Relaxed structures from a DFT study of Cr on In's site in InAlP2 (P-4m2)

They can include metastable forms and reference structures, such as a clean host or a free molecule. Learned potentials proposed many of the starting structures, and made any amorphous part.

A periodic cell (Al12CrIn11P24, charge +1, net moment 2 μB), relaxed in HSE06:
48
Lattice="-4.0164 -8.0328 -5.6938 4.0164 -8.0328 5.6938 -8.0328 4.0164 5.6938" pbc="T T T"
Al -6.053 -6.058 -2.865
P -2.02 -12.015 -1.56
P -6.026 -8.04 -1.55
P -2.04 -4.054 -1.573
P -6.054 -4.041 -1.572
P -2.013 -8.041 -1.54
In -4.018 -12.033 0.004
In -4.025 -8.045 0.018
In 0.006 -8.035 0.008
In -8.064 -4.025 0.004
In -4.041 -4.032 -0.009
Cr -0.012 -0.001 0.007
P -0.019 -14.186 1.435
P -0.004 -1.88 1.431
P -8.019 -6.028 1.54
P -4.004 -6.029 1.548
P -8.029 -2.012 1.533
P -4.027 -2.018 1.531
P -4.034 -10.052 1.583
P 0.017 -10.06 1.569
P 0.036 -6.007 1.562
Al -10.027 -5.991 2.817
Al -6.009 -6.016 2.845
Al -1.987 -6.015 2.841
Al -10.039 -2.053 2.815
Al -6.027 -2.02 2.842
Al -2.022 -1.98 2.817
Al -6.055 -10.028 2.874
Al -2.006 -10.046 2.854
P -6.001 -8.019 4.147
P -1.957 -8.026 4.139
P -6.027 -4.016 4.148
P -1.982 -3.992 4.114
P -6.029 -0.012 4.137
P -6.192 -12.051 4.246
P 2.157 -8.03 4.239
In -8.021 -8.037 5.66
In -3.981 -8.034 5.686
In 0.032 -8.021 5.726
In -3.998 -4.005 5.669
In -8.046 0.003 5.654
In -4.022 0.001 5.687
P -4.017 -6.018 7.222
P -4.005 -2.006 7.232
P -0.037 -6 7.258
Al -5.99 -6.047 8.553
Al -2.057 -6.034 8.561
Al -5.978 -1.983 8.557

A periodic cell (Al12CrIn11P24, net moment 3 μB), relaxed in HSE06:
48
Lattice="-4.0164 -8.0328 -5.6938 4.0164 -8.0328 5.6938 -8.0328 4.0164 5.6938" pbc="T T T"
Al -2.007 -10.024 -2.835
Al -6.027 -6.036 -2.833
Al -2.011 -6.038 -2.831
P -1.993 -12.054 -1.551
P -6.031 -8.029 -1.528
P -2.005 -8.034 -1.52
P -6.075 -4.023 -1.535
P -2.021 -4.015 -1.545
In -3.997 -12.054 0.002
In -4.021 -8.038 0.024
In 0.01 -8.034 0.018
In -8.143 -4.017 -0.024
In -4.04 -4.012 0.001
In -0.01 -3.923 0.013
P 0.001 -14.208 1.543
P 0.009 -10.082 1.54
P -8.044 -6.015 1.542
P 0.018 -5.986 1.537
P -8.048 -2.012 1.534
P -4.014 -2.001 1.545
P 0.005 -1.846 1.532
P -4.014 -10.056 1.565
P -4.013 -6.019 1.556
Al -6.048 -10.053 2.837
Al -6.031 -6.026 2.844
Al -1.987 -6.021 2.842
Al -6.036 -2.003 2.834
Al -2.003 -1.986 2.85
Al -1.995 -10.053 2.852
P -6.202 -12.06 4.148
P -6.02 -8.045 4.135
P -1.943 -8.035 4.139
P 2.167 -8.04 4.14
P -6.034 -4.013 4.134
P -1.983 -4.008 4.131
P -6.052 0.01 4.132
In -8.016 -8.123 5.706
In -3.985 -8.049 5.661
In 0.102 -8.035 5.676
Cr 4.001 -8.023 5.694
In -4.009 -4.013 5.662
In -4.043 0.016 5.683
P -4.019 -6.034 7.194
P 0.005 -6.03 7.241
P -4.015 -2.002 7.206
Al -6.003 -6.036 8.523
Al -2.034 -6.025 8.513
Al -5.998 -2.007 8.527

A periodic cell (Al12CrIn11P24, charge -1, net moment 4 μB), relaxed in HSE06:
48
Lattice="-4.0164 -8.0328 -5.6938 4.0164 -8.0328 5.6938 -8.0328 4.0164 5.6938" pbc="T T T"
Al -2.041 -10.035 -2.854
Al -5.985 -6.038 -2.866
Al -2.01 -6.016 -2.844
P -1.994 -12.066 -1.563
P -6.032 -4.027 -1.552
P -6.038 -8.032 -1.537
P -1.998 -8.03 -1.545
P -2 -4.004 -1.543
In 0.007 -12.151 0.017
In -3.993 -12.068 -0.004
In -4.013 -8.028 -0.006
In -0.003 -8.033 0.016
In -8.096 -4.005 -0.049
In -4.018 -4.006 -0.004
In -0.009 -3.918 0.037
Cr -0.001 -0.009 0.011
P 0.038 -14.189 1.538
P -0.002 -10.084 1.516
P -4.001 -10.042 1.529
P -8.052 -6.001 1.541
P -4.021 -6.02 1.548
P 0.007 -5.993 1.536
P -8.034 -2.01 1.538
P -4.024 -1.998 1.55
P -0.035 -1.878 1.555
Al -6.012 -10.058 2.834
Al -1.997 -10.054 2.838
Al 1.998 -10.032 2.839
Al -6.041 -6.021 2.842
Al -2 -6.033 2.843
Al -6.035 -1.99 2.846
Al 2.013 -6.069 2.858
Al -2.008 -2.01 2.855
P -6.106 -12.018 4.144
P 2.089 -8.067 4.147
P -6.029 -8.038 4.131
P -1.992 -8.043 4.141
P -6.034 -4.008 4.142
P -2.003 -4.029 4.149
P -6.045 0.028 4.143
In -4.012 -8.034 5.68
In 0.069 -8.041 5.655
In -4.016 -4.019 5.691
In -4.036 0.012 5.698
P -4.017 -6.029 7.231
P 0.016 -6.044 7.236
P -4.018 -2.007 7.231
Al -2.004 -5.978 8.541

A periodic cell (Al12CrIn11P24, charge -2, net moment 5 μB), relaxed in HSE06:
48
Lattice="-4.0164 -8.0328 -5.6938 4.0164 -8.0328 5.6938 -8.0328 4.0164 5.6938" pbc="T T T"
Al -2.053 -10.059 -2.861
Al -5.973 -6.007 -2.871
Al -2.054 -6.003 -2.862
P -1.984 -12.074 -1.554
P -6.03 -8.028 -1.556
P -2 -8.03 -1.564
P -6.038 -4.008 -1.532
P -1.985 -3.993 -1.548
In -8.123 -4.009 -0.054
In -3.99 -12.07 -0.003
In -0.001 -12.137 0.044
In -4.01 -8.032 -0.02
In -0.013 -8.033 0.009
Cr -12.038 -4.018 0.003
In -4.005 -3.998 -0.013
In -0.004 -3.925 0.047
P 0.006 -14.143 1.535
P -0.001 -10.058 1.529
P -4.01 -10.038 1.531
P -8.049 -6.008 1.539
P -4.022 -6.021 1.541
P -0.008 -6.007 1.529
P -8.049 -2.017 1.545
P -4.009 -1.994 1.548
P 0.003 -1.92 1.541
Al -1.999 -10.044 2.843
Al -6.042 -6.034 2.841
Al -2.003 -6.033 2.846
Al -6.031 -1.994 2.834
Al -1.961 -2.014 2.826
Al -6.021 -10.092 2.859
Al 1.997 -9.993 2.868
Al 1.995 -6.077 2.864
P -6.119 -12.056 4.143
P -6.04 -8.048 4.136
P -6.034 -4.014 4.136
P -6.041 0.012 4.142
P -2.001 -8.038 4.153
P 2.11 -8.034 4.156
P -2.009 -4.026 4.153
In 0.096 -8.035 5.64
In -4.023 -8.037 5.689
In -4.019 -4.025 5.7
In -4.023 0.004 5.689
P 0.021 -6.05 7.234
P -4.019 -6.033 7.243
P -4.022 -2.008 7.235
Al -1.991 -5.985 8.546

A periodic cell (Al12CrIn11P24, charge +3), relaxed in HSE06 with forces of up to 0.15 eV/Å left:
48
Lattice="-4.0164 -8.0328 -5.6938 4.0164 -8.0328 5.6938 -8.0328 4.0164 5.6938" pbc="T T T"
Al -6.094 -6.085 -2.859
P -2.034 -12.003 -1.554
P -6.068 -4.053 -1.596
P -2.076 -4.083 -1.577
P -6.013 -8.05 -1.545
P -2.029 -8.049 -1.528
In -4.035 -12.011 0.007
In -4.032 -8.047 0.041
In -4.074 -4.052 -0.001
In -8.021 -4.028 0.043
P 0.006 -1.788 1.345
P -0.021 -14.296 1.36
P -8.011 -6.046 1.535
P -8.026 -1.992 1.519
P -4.029 -2.034 1.523
P -4.039 -10.061 1.609
P 0.024 -10.055 1.588
P -4.002 -6.035 1.554
P 0.037 -6.008 1.578
Al -9.993 -5.976 2.817
Al -5.999 -6.002 2.844
Al -1.989 -6.001 2.84
Al -10.009 -2.08 2.814
Al -6.03 -2.026 2.836
Al -2.045 -1.964 2.811
Al -6.058 -9.973 2.863
Al -2.007 -10.043 2.858
P -1.923 -8.018 4.125
P -6.031 -4.01 4.143
P -1.961 -3.974 4.089
P -5.976 -8.006 4.167
P -6.022 -0.021 4.15
P -6.329 -12.042 4.347
P 2.255 -8.038 4.31
In -8.012 -7.991 5.627
In -3.988 -3.997 5.632
In -8.06 -0.045 5.615
In -3.942 -8.013 5.685
Cr 3.987 -8.035 5.696
In -8.019 -4.017 5.697
In -4.014 -0.013 5.691
In -0.007 -8.021 5.777
P -4.008 -5.986 7.217
P -3.994 -2.033 7.236
P -0.057 -5.971 7.264
Al -5.974 -6.095 8.54
Al -5.965 -1.943 8.541
Al -2.072 -6.077 8.555

A periodic cell (Al12CrIn11P24, charge +3), relaxed in HSE06:
48
Lattice="-4.0164 -8.0328 -5.6938 4.0164 -8.0328 5.6938 -8.0328 4.0164 5.6938" pbc="T T T"
Cr -4.027 -8.033 -5.674
Al -6.029 -6.054 -2.878
Al -2.027 -6.066 -2.872
P -1.997 -12.016 -1.557
P -6.037 -8.043 -1.565
P -2.02 -4.053 -1.571
P -6.058 -4.046 -1.572
P -1.99 -8.04 -1.537
In -4.033 -4.032 -0.051
In -4.021 -8.039 -0.045
In 0.01 -8.036 0.031
In -8.073 -4.029 -0.034
P -0.014 -14.179 1.441
P 0.001 -1.891 1.439
P -4.024 -2.024 1.548
P 0.022 -10.056 1.577
P -4.028 -10.049 1.609
P -8.029 -6.029 1.562
P -4.001 -6.038 1.577
P 0.039 -6.006 1.564
P -8.036 -2.012 1.551
Al -10.052 -5.994 2.826
Al -1.961 -6.015 2.84
Al -2 -1.987 2.803
Al 2.024 -10.054 2.874
Al -6.057 -10.031 2.892
Al -1.98 -10.045 2.856
Al -6.017 -6.023 2.862
Al 2.03 -6.005 2.878
Al -6.029 -2.019 2.85
P -1.956 -8.025 4.137
P -6.043 -4.017 4.145
P -1.989 -3.991 4.115
P -6.045 -0.008 4.132
P -6.189 -12.049 4.247
P -6.022 -8.025 4.153
P 2.156 -8.029 4.239
In -3.987 -8.034 5.642
In -4.012 -3.999 5.629
In -4.034 0.004 5.644
In -8.024 -8.034 5.688
In 0.042 -8.026 5.691
In 0.008 -4.002 5.652
In -8.046 0.001 5.671
P -4.018 -6.021 7.247
P -0.032 -5.993 7.274
P -4.012 -2 7.258
Al -2.05 -6.024 8.573

A periodic cell (Al12CrIn11P24, charge -3, net moment 2 μB), relaxed in HSE06:
48
Lattice="-4.0164 -8.0328 -5.6938 4.0164 -8.0328 5.6938 -8.0328 4.0164 5.6938" pbc="T T T"
P -3.996 -6.254 -4.125
Al -5.995 -6.049 -2.871
Al -2.034 -10.032 -2.82
Al -2.029 -6.035 -2.822
P -1.985 -12.073 -1.568
P -6.038 -4.026 -1.57
P -1.995 -3.992 -1.557
P -6.055 -8.03 -1.537
P -1.985 -8.034 -1.513
In -4.02 -8.03 -0.011
In 0.013 -8.034 0.044
In -8.094 -4.012 -0.047
In -4.016 -4.013 -0.021
Cr -0.017 -0.01 0.017
In 0.007 -12.2 0.065
In -0.005 -3.865 0.066
P 0.006 -10.086 1.531
P -4.016 -10.045 1.531
P -4.03 -6.021 1.548
P -0.001 -5.977 1.53
P -8.048 -2.014 1.545
P -4.02 -1.997 1.541
P -8.052 -6.006 1.551
P 0.005 -1.79 1.579
Al -6.02 -10.078 2.842
Al -1.999 -10.049 2.824
Al -6.039 -6.034 2.849
Al -2.001 -6.03 2.831
Al -6.032 -1.994 2.836
Al -1.989 -1.983 2.83
Al 2.006 -10.009 2.855
Al 1.999 -6.056 2.853
P -6.108 -12.049 4.143
P -6.031 -8.055 4.127
P -1.996 -8.041 4.123
P 2.099 -8.033 4.148
P -6.024 -4.013 4.137
P -2.003 -4.012 4.114
P -6.045 0.025 4.126
In 0.073 -8.036 5.64
In -4.011 -8.041 5.674
In -4 -4.016 5.681
In 0.021 -4.026 5.668
In -4.044 0.015 5.696
P -4.017 -6.03 7.223
P 0.01 -6.04 7.222
P -4.021 -2.004 7.229
Al -1.997 -5.988 8.526

A periodic cell (Al12CrIn11P24, charge +3, net moment 4 μB), relaxed in HSE06:
48
Lattice="-4.0164 -8.0328 -5.6938 4.0164 -8.0328 5.6938 -8.0328 4.0164 5.6938" pbc="T T T"
Al -6.03 -6.055 -2.878
Al -2.026 -6.064 -2.872
P -2.004 -12.015 -1.557
P -6.029 -8.043 -1.566
P -2.027 -4.053 -1.569
P -6.05 -4.047 -1.577
P -1.997 -8.041 -1.542
In -4.021 -8.045 -0.043
In 0.004 -8.036 0.028
In -8.068 -4.026 -0.039
In -4.036 -4.036 -0.048
Cr -0.017 0 0.025
P -0.014 -14.181 1.44
P 0.001 -1.887 1.432
P -4.026 -2.025 1.549
P 0.023 -10.055 1.579
P -4.032 -10.05 1.615
P -8.026 -6.027 1.559
P -4.003 -6.04 1.575
P 0.043 -6.009 1.566
P -8.036 -2.011 1.553
Al -10.048 -5.995 2.821
Al -1.963 -6.017 2.837
Al -2.001 -1.985 2.801
Al 2.025 -10.055 2.874
Al -6.059 -10.032 2.902
Al -1.979 -10.045 2.857
Al -6.018 -6.025 2.862
Al -6.029 -2.017 2.851
P -1.95 -8.024 4.135
P -6.045 -4.018 4.144
P -1.985 -3.99 4.107
P -6.04 -0.009 4.136
P -6.018 -8.021 4.158
P 2.158 -8.028 4.243
P -6.198 -12.049 4.253
In -3.981 -8.031 5.639
In -4.009 -4 5.619
In -4.026 -0.002 5.643
In -8.027 -8.031 5.686
In 0.04 -8.022 5.696
In 0.003 -3.999 5.651
In -8.047 -0.003 5.669
P -4.02 -6.019 7.247
P -0.038 -5.989 7.28
P -4.008 -2.006 7.258
Al -2.056 -6.023 8.581
Al -5.997 -1.988 8.57

A periodic cell (Al12CrIn11P24, charge -3, net moment 4 μB), relaxed in HSE06 with forces of up to 0.14 eV/Å left:
48
Lattice="-4.0164 -8.0328 -5.6938 4.0164 -8.0328 5.6938 -8.0328 4.0164 5.6938" pbc="T T T"
Al -2.054 -10.055 -2.852
Al -5.973 -6.012 -2.865
Al -2.05 -6.006 -2.855
P -1.987 -12.073 -1.55
P -6.036 -8.028 -1.547
P -2.002 -8.03 -1.546
P -6.039 -4.009 -1.538
P -2 -3.994 -1.542
In -8.128 -4.012 -0.056
In 0.008 -12.134 0.043
In -4.019 -8.034 -0.009
In -0.003 -8.032 0.008
Cr -12.032 -4.019 0.007
In -4.018 -3.997 -0.001
In -0.005 -3.93 0.048
P 0.009 -14.147 1.534
P 0.006 -10.052 1.536
P -4.006 -10.043 1.537
P -8.06 -6.009 1.542
P -4.023 -6.021 1.549
P -0.001 -6.012 1.539
P -8.053 -2.017 1.541
P 0.003 -1.916 1.539
P -4.007 -1.993 1.558
Al -6.025 -10.093 2.847
Al -1.997 -10.045 2.842
Al -6.049 -6.034 2.836
Al -2.002 -6.033 2.845
Al -6.037 -1.994 2.832
Al -1.962 -2.01 2.833
Al 2.009 -9.996 2.865
Al 2.005 -6.075 2.865
P -6.128 -12.056 4.14
P -6.034 -8.051 4.124
P -1.992 -8.039 4.145
P -6.028 -4.016 4.13
P -2.006 -4.026 4.146
P -6.047 0.016 4.131
P 2.122 -8.036 4.164
In 0.097 -8.033 5.645
In -4.018 -8.043 5.677
In -4.015 -4.021 5.692
In 0.022 -4.037 5.691
In -4.035 0.012 5.685
P -4.018 -6.037 7.225
P 0.026 -6.043 7.238
P -4.023 -2.001 7.224
Al -1.995 -5.985 8.535

A periodic cell (Al12CrIn11P24, charge +1, net moment 2 μB), relaxed in DD-RSH-CAM:
48
Lattice="-4.0164 -8.0328 -5.6938 4.0164 -8.0328 5.6938 -8.0328 4.0164 5.6938" pbc="T T T"
Al -6.049 -6.047 -2.862
P -2.015 -12.029 -1.567
P -6.025 -8.035 -1.563
P -6.058 -4.038 -1.57
P -2.041 -4.04 -1.574
P -2.019 -8.037 -1.545
In -4.016 -12.035 0.005
In -4.032 -8.041 0.017
In -8.068 -4.027 0.01
In -4.045 -4.029 -0.005
Cr -0.015 -0.008 0.012
P -0.014 -14.148 1.466
P -8.036 -2.009 1.54
P -4.023 -2.02 1.544
P -0.003 -1.931 1.472
P -4.027 -10.051 1.582
P 0.014 -10.048 1.574
P -8.024 -6.034 1.551
P -4.001 -6.024 1.554
P 0.026 -6.016 1.567
Al -10.025 -5.998 2.829
Al -6.009 -6.022 2.84
Al -1.992 -6.011 2.847
Al -10.04 -2.041 2.825
Al -6.029 -2.017 2.837
Al -2.022 -1.988 2.83
Al -6.046 -10.032 2.866
Al -2.007 -10.05 2.854
P -5.999 -8.024 4.138
P -1.961 -8.028 4.127
P -6.018 -4.018 4.128
P -1.991 -3.996 4.123
P -6.02 -0.008 4.124
P -6.164 -12.047 4.217
P 2.117 -8.029 4.207
In -8.039 -0.007 5.645
In -8.018 -8.029 5.657
In -3.981 -8.032 5.686
In 0.024 -8.025 5.727
In -8.019 -4.018 5.688
In -4.008 -4.005 5.677
In -4.017 0.002 5.686
P -4.013 -6.019 7.231
P -4.003 -2.001 7.238
P -0.029 -6.003 7.261
Al -5.992 -6.041 8.545
Al -5.982 -1.99 8.544
Al -2.046 -6.026 8.557

A periodic cell (Al12CrIn11P24, net moment 3 μB), relaxed in DD-RSH-CAM:
48
Lattice="-4.0164 -8.0328 -5.6938 4.0164 -8.0328 5.6938 -8.0328 4.0164 5.6938" pbc="T T T"
Al -2.003 -10.026 -2.831
Al -6.03 -6.033 -2.828
Al -2.004 -6.035 -2.824
P -1.992 -12.055 -1.556
P -6.032 -8.03 -1.533
P -2.004 -8.034 -1.525
P -6.073 -4.02 -1.539
P -2.02 -4.012 -1.548
In -3.997 -12.055 0.003
In -4.021 -8.037 0.023
In 0.011 -8.034 0.017
In -8.139 -4.017 -0.026
In -4.04 -4.012 0.003
In -0.009 -3.926 0.012
P 0.005 -10.083 1.542
P -8.043 -6.014 1.547
P 0.015 -5.986 1.541
P -8.046 -2.012 1.539
P 0.008 -1.857 1.545
P 0.004 -14.194 1.565
P -4.014 -10.055 1.569
P -4.013 -6.02 1.562
P -4.015 -2 1.551
Al -6.045 -10.053 2.837
Al -6.03 -6.026 2.845
Al -1.989 -6.021 2.843
Al -6.036 -2.003 2.834
Al -1.996 -10.053 2.852
Al -2.005 -1.988 2.852
P -6.191 -12.063 4.138
P -6.02 -8.045 4.129
P -1.945 -8.035 4.132
P 2.152 -8.043 4.121
P -6.033 -4.013 4.128
P -1.983 -4.009 4.127
P -6.052 0.009 4.125
In -8.014 -8.121 5.705
In -3.985 -8.05 5.661
In 0.099 -8.036 5.673
Cr 3.995 -8.018 5.694
In -4.009 -4.012 5.663
In -4.043 0.017 5.683
P -4.018 -6.036 7.199
P 0.006 -6.032 7.244
P -4.015 -2.001 7.212
Al -6.008 -6.04 8.517
Al -2.031 -6.027 8.511
Al -6.001 -2.006 8.523

A periodic cell (Al12CrIn11P24, charge -1, net moment 4 μB), relaxed in DD-RSH-CAM:
48
Lattice="-4.0164 -8.0328 -5.6938 4.0164 -8.0328 5.6938 -8.0328 4.0164 5.6938" pbc="T T T"
Al -5.985 -6.03 -2.859
Al -2.04 -10.042 -2.848
Al -2.011 -6.011 -2.838
P -1.99 -12.07 -1.564
P -1.997 -8.03 -1.553
P -6.031 -4.021 -1.552
P -6.041 -8.031 -1.544
P -1.997 -4.002 -1.544
In -3.992 -12.068 -0.004
In 0.009 -12.14 0.02
In -4.013 -8.026 -0.011
In -0.003 -8.033 0.013
In -8.09 -4.006 -0.046
In -4.016 -4.005 -0.002
In -0.007 -3.929 0.04
Cr 0 -0.009 0.013
P -0.005 -10.078 1.521
P -3.999 -10.039 1.529
P -8.053 -6.002 1.549
P 0.002 -6 1.54
P -8.036 -2.01 1.545
P 0.036 -14.163 1.553
P -4.022 -6.02 1.553
P -4.023 -1.998 1.558
P -0.033 -1.905 1.571
Al -6.008 -10.054 2.828
Al -1.997 -10.053 2.838
Al 1.994 -10.036 2.835
Al -6.04 -6.02 2.843
Al -2.002 -6.033 2.843
Al -6.035 -1.99 2.846
Al 2.007 -6.065 2.852
Al -2.008 -2.016 2.861
P -6.086 -12.02 4.122
P 2.07 -8.066 4.126
P -6.029 -8.036 4.124
P -1.995 -8.043 4.134
P -6.033 -4.008 4.136
P -2.005 -4.033 4.148
P -6.046 0.026 4.137
In -4.013 -8.036 5.68
In 0.061 -8.042 5.654
In -4.018 -4.019 5.693
In -4.037 0.014 5.697
P -4.017 -6.032 7.237
P 0.021 -6.046 7.239
P -4.019 -2.005 7.237
Al -1.998 -5.985 8.534

A periodic cell (Al12CrIn11P24, charge -2, net moment 5 μB), relaxed in DD-RSH-CAM:
48
Lattice="-4.0164 -8.0328 -5.6938 4.0164 -8.0328 5.6938 -8.0328 4.0164 5.6938" pbc="T T T"
Al -2.052 -10.064 -2.855
Al -5.973 -6.002 -2.865
Al -2.054 -5.997 -2.856
P -1.981 -12.079 -1.558
P -6.032 -8.028 -1.563
P -1.998 -8.03 -1.572
P -1.983 -3.988 -1.551
P -6.039 -4.004 -1.533
In -8.123 -4.008 -0.054
In -3.989 -12.071 -0.003
In 0 -12.136 0.046
In -4.009 -8.03 -0.023
In -0.012 -8.033 0.006
Cr -12.036 -4.018 0.003
In -4.003 -3.997 -0.012
In -0.002 -3.926 0.05
P -0.005 -10.058 1.531
P -4.007 -10.036 1.532
P -8.051 -6.007 1.546
P -4.024 -6.021 1.546
P -0.012 -6.007 1.532
P 0.006 -14.135 1.55
P -8.051 -2.018 1.552
P -4.008 -1.994 1.555
P 0.003 -1.928 1.557
Al -2 -10.044 2.843
Al -6.042 -6.034 2.842
Al -2.005 -6.034 2.846
Al -6.031 -1.994 2.835
Al -1.962 -2.019 2.832
Al -6.017 -10.09 2.853
Al 1.993 -9.993 2.863
Al 1.991 -6.076 2.859
P -6.11 -12.056 4.127
P -6.04 -8.049 4.129
P -2.003 -8.038 4.147
P 2.102 -8.034 4.141
P -6.033 -4.014 4.131
P -6.041 0.013 4.134
P -2.011 -4.029 4.152
In 0.095 -8.037 5.638
In -4.024 -8.038 5.689
In -4.021 -4.026 5.703
In -4.024 0.006 5.688
P 0.026 -6.053 7.237
P -4.019 -6.035 7.249
P -4.022 -2.006 7.241
Al -1.986 -5.987 8.54

A periodic cell (Al12CrIn11P24, charge +3), relaxed in DD-RSH-CAM:
48
Lattice="-4.0164 -8.0328 -5.6938 4.0164 -8.0328 5.6938 -8.0328 4.0164 5.6938" pbc="T T T"
Al -6.102 -6.084 -2.855
P -2.032 -11.998 -1.559
P -6.017 -8.048 -1.559
P -6.073 -4.054 -1.599
P -2.073 -4.084 -1.587
P -2.024 -8.048 -1.529
In -4.036 -12.008 0.01
In -4.035 -8.047 0.042
In -4.07 -4.056 -0.004
In -8.03 -4.035 0.046
Cr -0.023 0 0.007
P -0.021 -14.293 1.358
P 0.002 -1.791 1.351
P -8.012 -6.05 1.544
P -8.03 -1.999 1.524
P -4.033 -2.034 1.522
P -4.038 -10.056 1.615
P 0.022 -10.055 1.599
P -3.998 -6.032 1.563
P 0.045 -6.012 1.585
Al -9.988 -5.968 2.822
Al -5.996 -6.002 2.845
Al -1.985 -5.998 2.841
Al -10.004 -2.089 2.819
Al -6.029 -2.03 2.835
Al -2.058 -1.966 2.813
Al -6.062 -9.965 2.865
Al -2.009 -10.045 2.864
P -1.923 -8.015 4.116
P -6.023 -4.011 4.138
P -1.969 -3.974 4.092
P -6.022 -0.025 4.137
P -5.975 -8.001 4.158
P -6.343 -12.044 4.324
P 2.273 -8.033 4.308
In -8.011 -7.984 5.621
In -3.991 -3.993 5.644
In -8.057 -0.054 5.606
In -3.942 -8.022 5.681
In -8.011 -4.02 5.697
In -4.016 -0.009 5.686
In -0.003 -8.016 5.776
P -4.013 -5.998 7.223
P -3.996 -2.017 7.246
P -0.058 -5.974 7.27
Al -5.971 -6.102 8.538
Al -5.957 -1.933 8.542
Al -2.081 -6.082 8.555

A periodic cell (Al12CrIn11P24, charge +3), relaxed in DD-RSH-CAM:
48
Lattice="-4.0164 -8.0328 -5.6938 4.0164 -8.0328 5.6938 -8.0328 4.0164 5.6938" pbc="T T T"
Al -6.028 -6.05 -2.875
Al -2.022 -6.058 -2.867
P -1.999 -12.02 -1.563
P -6.028 -8.037 -1.568
P -6.052 -4.043 -1.582
P -2.034 -4.049 -1.57
P -2.001 -8.036 -1.54
In -4.025 -8.042 -0.039
In 0.006 -8.033 0.022
In -8.065 -4.028 -0.037
In -4.045 -4.034 -0.045
Cr -0.018 -0.013 0.027
P -0.011 -14.159 1.468
P -0.002 -1.936 1.477
P -4.027 -10.052 1.619
P 0.023 -10.048 1.582
P -8.028 -6.028 1.567
P -4.002 -6.04 1.585
P 0.035 -6.008 1.571
P -8.034 -2.009 1.558
P -4.027 -2.026 1.559
Al -10.043 -5.995 2.836
Al -1.965 -6.018 2.843
Al -2.009 -1.986 2.819
Al -6.056 -10.027 2.89
Al -1.977 -10.045 2.855
Al -6.018 -6.02 2.861
Al -6.029 -2.019 2.853
P -6.017 -8.019 4.145
P -1.951 -8.027 4.129
P -6.044 -4.017 4.141
P -1.983 -3.996 4.109
P -6.038 -0.008 4.125
P -6.185 -12.047 4.221
P 2.132 -8.027 4.211
In -3.982 -8.029 5.636
In -4.01 -3.996 5.619
In -4.028 0.001 5.64
In -8.02 -8.026 5.681
In 0.032 -8.027 5.699
In 0.009 -4.001 5.651
In -8.044 -0.015 5.655
P -4.014 -6.018 7.248
P -0.032 -5.989 7.281
P -4.009 -2.002 7.257
Al -6.006 -6.041 8.56
Al -2.047 -6.022 8.572
Al -6 -1.987 8.56

A periodic cell (Al12CrIn11P24, charge -3, net moment 2 μB), relaxed in DD-RSH-CAM:
48
Lattice="-4.0164 -8.0328 -5.6938 4.0164 -8.0328 5.6938 -8.0328 4.0164 5.6938" pbc="T T T"
P -3.996 -6.198 -4.1
Al -6.006 -6.045 -2.867
Al -2.024 -10.039 -2.804
Al -2.018 -6.028 -2.809
P -1.978 -12.077 -1.563
P -6.036 -4.028 -1.572
P -1.992 -3.991 -1.559
P -6.06 -8.03 -1.546
P -1.982 -8.033 -1.525
In -4.018 -8.024 -0.018
In 0.016 -8.034 0.04
In -8.082 -4.015 -0.035
In -4.009 -4.01 -0.016
Cr -0.019 -0.008 0.017
In 0.017 -12.187 0.052
In 0.001 -3.88 0.054
P -0.007 -10.096 1.531
P -4.021 -10.039 1.53
P -0.01 -5.969 1.534
P -4.022 -1.992 1.547
P -8.052 -6.008 1.565
P -4.032 -6.019 1.555
P -8.046 -2.012 1.553
P 0.007 -1.842 1.6
Al -6.018 -10.074 2.836
Al -2.006 -10.054 2.824
Al 1.997 -10.024 2.844
Al -2.004 -6.023 2.834
Al 1.992 -6.046 2.849
Al -6.031 -1.995 2.84
Al -1.995 -1.988 2.837
Al -6.036 -6.032 2.854
P -6.079 -12.048 4.125
P -6.027 -8.055 4.119
P -1.995 -8.04 4.11
P 2.07 -8.039 4.11
P -6.022 -4.011 4.132
P -2.005 -4.011 4.116
P -6.045 0.026 4.119
In 0.069 -8.041 5.635
In -4.008 -8.042 5.674
In -4.002 -4.015 5.686
In 0.024 -4.027 5.671
In -4.045 0.016 5.699
P -4.019 -6.033 7.228
P 0.007 -6.049 7.219
P -4.026 -2.002 7.237
Al -1.996 -5.991 8.52

A periodic cell (Al12CrIn11P24, charge +3, net moment 4 μB), relaxed in DD-RSH-CAM:
48
Lattice="-4.0164 -8.0328 -5.6938 4.0164 -8.0328 5.6938 -8.0328 4.0164 5.6938" pbc="T T T"
Cr -4.036 -8.037 -5.655
Al -2.025 -6.056 -2.868
Al -6.032 -6.045 -2.872
P -2.003 -12.021 -1.561
P -6.027 -8.04 -1.576
P -1.999 -8.04 -1.552
P -6.052 -4.04 -1.576
P -2.027 -4.046 -1.574
In -4.021 -8.044 -0.044
In 0.003 -8.037 0.022
In -8.076 -4.023 -0.043
In -4.035 -4.034 -0.046
P -0.014 -14.143 1.468
P 0.002 -1.933 1.467
P 0.022 -10.053 1.584
P -4.029 -10.047 1.616
P -8.025 -6.025 1.565
P -4.002 -6.038 1.58
P 0.041 -6.011 1.571
P -8.037 -2.01 1.562
P -4.024 -2.023 1.557
Al -10.042 -6.002 2.828
Al -1.964 -6.018 2.838
Al -6.029 -2.018 2.849
Al -2.005 -1.992 2.812
Al 2.025 -10.053 2.869
Al -6.054 -10.037 2.897
Al -1.981 -10.046 2.856
Al -6.016 -6.024 2.859
P -6.017 -8.022 4.147
P -1.953 -8.025 4.128
P -6.044 -4.017 4.137
P -1.989 -3.997 4.108
P -6.037 -0.008 4.125
P -6.187 -12.049 4.231
P 2.139 -8.027 4.218
In -3.982 -8.033 5.64
In -4.011 -4.004 5.626
In -4.025 0 5.642
In -8.024 -8.023 5.678
In 0.043 -8.022 5.691
In 0.004 -4 5.654
In -8.045 -0.012 5.658
P -4.019 -6.022 7.253
P -0.035 -5.993 7.284
P -4.005 -2.005 7.262
Al -2.052 -6.018 8.576
Al -5.996 -1.989 8.563
